Calculated properties

When monoclinic Sr2CaSnTeSe3 (space group Pm) is calculated with HISS (remark: doubtful: it includes the strain energy of another functional's geometry), the mixing energy relative to Sr2CaSnTe4 and Sr2CaSnSe4 in the P2/m structure is 22.36 meV per atom.